Calculated properties

We ran revPBE on beta-AlGaO3 (remark: doubtful: it includes the strain energy of another functional's geometry) and found that its Al2O3–Ga2O3 mixing energy (C2/m endmembers as reference) is 19.71 meV/atom.
When AlGa3O6 [#8] is calculated with PBEsol, the Al2O3–Ga2O3 mixing energy (C2/m endmembers as reference) is -3.953 meV/atom.
When Al3GaO6 [Cm] is calculated with PET-OMAD-S+D3(BJ) (machine-learned potential), the Al2O3–Ga2O3 mixing energy (C2/m endmembers as reference) is -3.504 meV/atom.